Calculated properties

Q: What does r²SCAN give for a Zn atom (bonded to 4 O at 1.95 to 2.05 Å) (the lower in coupling of 2 such) in amorphous Ga-Zn oxide (Ga:Zn = 1:1) (defect-free, quenched sample 5) (remark: such values missed their lab check; a learned potential made the glass)?
A: The ⁶⁷Zn quadrupolar coupling constant C_Q is 14.1 MHz and the EFG asymmetry parameter η is 0.17.

Task: estimate the r2SCAN on r2SCAN+rVV10 geometries result for a surface Hf atom (bonded to 6 O, and to O of the adsorbate; 1.6 Å below the adsorbate-free surface's top heavy atom) beside reacted CoCp(CO)2 (turned into C7H7CoNO2 (with NH2 from the slab, on Hf)) on aminated monoclinic HfO2(001), with 3.8 bridging NH2 and 3.8 bridging OH per nm² (coverage 0.95 per nm²) (remark: the surface is metastable, as it has a lower form; other products may be lower; less sure, as electrons probably drifted into a level that the hole pulls down).
Answer: atoms-in-molecules (AIM) charge on Hf with the core vacancy present and its charge counted 2.76 e